DFT results

Q: What does PBEsol give for the (10-10) surface plane of 1T-NiTe2 (P-3m1) (slab thickness = 10.0 Å)?
A: The specific surface energy is 0.60 J/m^2.